DFT results

We ran TASK on ordered GaTe0.25Se0.75 (P6_3mc, no. 186) and found that its calculated excess of the least direct gap over the band gap in TASK is 0.00 eV. We ran TASK on Zn2TeSe (P3m1) and found that its calculated excess of the least direct gap over the band gap in TASK is 0.00 eV.